a polar o-phase (Pca21) ZrO$_2$ (011) film with 8 layers of metal ions and vacuum on both sides (polar direction c, O → 2 Cl exchanges at a density of 1 per 38 Å² per surface, face signs follow the as-cut polarization) was studied in LDA on r2SCAN+rVV10 geometries (remark: not checked against measurements; the film left that phase as it relaxed, and what it became depends on the search; rough, as the bare film leaves this phase), where its total-energy change per oxygen atom of the bare film replaced by 2 Cl, with uptake of HCl and release of H$_2$O (exothermic if negative) equals -1.832 eV. Within LDA on r2SCAN+rVV10 geometries, a free-standing (111) film of 5 cation layers cut from cubic P-43m HfO2 (with 4 H2O taken up on each face per 44 Å² cell) (remark: the same calculation in r2SCAN+rVV10 missed its lab check; the film left that phase as it relaxed, and what it became depends on the search; the bare film was held to its symmetry) is found to have a ΔE$_{ads}$ per H$_2$O vs. the bare slab (exothermic if negative) of -1.435 eV. Within r2SCAN+rVV10, a polar o-phase (Pca21) Hf$_{0.5}$Zr$_{0.5}$O$_2$ (011) film with 8 layers of metal ions and vacuum on both sides (P ∥ c, alternating Hf/Zr planes, 4 H$_2$O(ads)/37 Å² on each face) (remark: this method missed its lab check; includes the effect of the field from its faces' net charge; rough, as the bare film leaves this phase) is found to have a ΔE$_{ads}$ per H$_2$O vs. the bare slab (exothermic if negative) of -1.162 eV.